| crystal | symmetry | system | method | result |
|---|---|---|---|---|
| Mg3YCu8 | Cm, #8 | - | DFT-PBEsol | density of states within about 0.4 eV of the Fermi level 0.457 states/eV per atom |
| LaYBi2 (11-20) | R-3m, #166 | 6.8 Å thick film | r2SCAN+SOC | work function 3.47 eV |
| monoclinic In2Ge2O7 | - | indium-site gold, 1 out of 6 | DFT-HSE06 | lattice constant a 6.528 Å; lattice constant b 8.947 Å; lattice constant c 4.964 Å; mean distance from the doped site to its 6 nearest neighbours 2.185 Å; change in volume per atom -0.132 % |
| PdPbF6 | R-3, #148 | fluorine-site chlorine, 1 out of 24 | SevenNet-0 (machine-learned potential) | substitution energy 1.50 eV |